crystal  symmetry  case  method  remark  result
MgCoCuO3  Pmn21, #31  -  DFT-LDA  doubtful  spin polarisation near the Fermi level -47.30 %
Fe5Sn  P-3m1, #164  (10-10) surface, slab thickness = 10.6 Å  DFT-LDA  -  theoretical band-gap energy 0.0 eV
Mg2PdBi  P4/mmm  -  DFT-LDA  -  average DOS within approximately ±0.4 eV of the Fermi level 0.362 states/eV per atom
Mn4Co8Sn3Pb  Pm-3m, #221  -  GGA-PBEsol  -  total magnetic moment per atom 1.3 Bohr magnetons per atom
Cd5HgS3TeSe2  Cm, #8  -  r2SCAN0  -  theoretical band-gap energy 2.0 eV
Ca3Mg3In8  C2/m, #12  neutral Ca self-interstitial, supercell of 28 atoms  GGA-PBEsol  -  average DOS within approximately ±0.4 eV of the Fermi level 0.400 states/eV per atom
MnFeSi2  Fm-3m, #225  Ga-for-Si substitution, 1 out of 16  HSE06 hybrid DFT  -  average DOS within approximately ±0.4 eV of the Fermi level 0.599 states/eV per atom
SrPd2GaSi  P4/nmm, #129  -  r2SCAN meta-GGA  -  a-axis lattice constant 4.356 angstrom; lattice constant c 10.10 angstrom